r²SCAN run on ScGe2 (Cmcm), (061) surface (remark: perhaps lowered by a distortion) finished: surface energy σ = 1.18 J m⁻²
r²SCAN run on tetragonal ordered BeGe₀.₅Si₀.₅As₂ (211) (I4̄) finished: surface energy σ = 1.04 J m⁻²
r2SCAN+U run on monoclinic Cu₂ScO₄ (011) (C2/c) finished: surface energy σ = 1.49 J m⁻²
r²SCAN run on triclinic Ga₉As₈N (100) (P1) finished: surface energy σ = 0.79 J m⁻²
r²SCAN run on orthorhombic Zr₃WC₄ (100) (Cmmm) finished: surface energy σ = 1.62 J m⁻²
r²SCAN run on orthorhombic Si₂O₃Se (011) (Ima2) finished: surface energy σ = 0.98 J m⁻²
r²SCAN run on hexagonal Hf₅Sb₃ (101̄0) (P6₃/mcm) finished: surface energy σ = 1.13 J m⁻²
r2SCAN+rVV10 run on chalcopyrite zinc silicon diphosphide (110) finished: surface energy σ = 1.12 J m⁻²
r²SCAN run on orthorhombic Ni₂PdGa₃ (110) (Cmmm), no spin finished: surface energy σ = 1.52 J m⁻²
r2SCAN+rVV10 run on orthorhombic Al₇As₃P₂S₃ (010) (Pmc2₁) finished: surface energy σ = 0.78 J m⁻²
r²SCAN run on rhombohedral Zr₃Pt₄ (43̄1̄1) (R3̄) (remark: perhaps lowered by a distortion) finished: surface energy σ = 1.71 J m⁻²
r²SCAN run on monoclinic KAgY₂F₈ (102) (P2₁/m) finished: surface energy σ = 0.54 J m⁻²
r²SCAN run on tetragonal SrLaAlGeO₆ (100) (P4₂/mmc) (remark: may be polar) finished: surface energy σ = 1.74 J m⁻²
r²SCAN run on rhombohedral Li₄Ca₂Si₂S₃ (011̄8) (R3̄m) finished: surface energy σ = 0.58 J m⁻²
r²SCAN run on monoclinic CaLaMgTaO₆ (101̄) (Pc) finished: surface energy σ = 1.44 J m⁻²
r²SCAN run on tetragonal Pd₂Hg₂Al (001) (I4/mmm) finished: surface energy σ = 0.57 J m⁻²
r²SCAN run on orthorhombic trihafnium tetranitride (001) (Cmcm) finished: surface energy σ = 1.53 J m⁻²
r²SCAN run on orthorhombic Y₂AcSeS₃ (001) (Cmcm) finished: surface energy σ = 0.73 J m⁻²
r²SCAN run on cubic LiIrAl₂ (110) (Fm3̄m) finished: surface energy σ = 1.48 J m⁻²
r2SCAN+rVV10 run on Y2C2Te (I41/amd), (001) surface finished: surface energy σ = 0.77 J m⁻²
r2SCAN+U run on CuNi4O5 (Pnnm), (001) surface finished: surface energy σ = 1.03 J m⁻²
r²SCAN run on tetragonal PtBe₁₂ (310) (I4/mmm) finished: surface energy σ = 1.66 J m⁻²
r²SCAN run on orthorhombic AlBN₂ (110) (Pna2₁) finished: surface energy σ = 1.63 J m⁻²
r2SCAN+U+rVV10 run on orthorhombic ferrous nitrate (001) (Pbca) finished: surface energy σ = 0.36 J m⁻²